DFT results

With r2SCAN+rVV10, we obtain for tetragonal zinc tin oxide ZnSn3O4 (P4mm, No. 99) (at 6 GPa) a V/N of 14.9 Å3/atom.